hexagonal La2O3 in P-3m1, No. 164, point defect Ni_La, total magnetization (μB): 5 for q = +2, 4 for q = +1 / DD-r2SCAN (remark: the same atoms are lower as another defect; the spin is unsure; the host itself traps this carrier about as well) / transition level above valence band (+2/+1) 1.16 eV / transition level below conduction band (+2/+1) 4.87 eV
cubic ordered ZnSe0.25S0.75 in P-43m, No. 215, point defect Sn_Zn, atomically ordered alloy / r2SCAN with HSE06 band edges (remark: a charge may not be stable; the host's gap may be too narrow) / transition level above valence band (+2/+1) 1.33 eV / transition level below conduction band (+2/+1) 1.70 eV / transition level above valence band (+1/0) 1.54 eV / transition level below conduction band (+1/0) 1.49 eV
ZrSiO4 in I41/amd, Ru on Si's site / DD-RSH-CAM (remark: less sure for a partly filled d or f shell) / transition level above valence band (+2/+1) 2.01 eV / transition level below conduction band (+2/+1) 5.99 eV / transition level above valence band (+1/0) 3.10 eV / transition level below conduction band (+1/0) 4.89 eV / transition level above valence band (0/-1) 4.43 eV / transition level below conduction band (0/-1) 3.57 eV
cubic C in Fd-3m, No. 227, point defect Pd_C, total magnetization (μB): 2 for q = 0, 3 for q = -1 / DD-r2SCAN (remark: the spin is unsure) / transition level above valence band (0/-1) 3.57 eV / transition level below conduction band (0/-1) 2.01 eV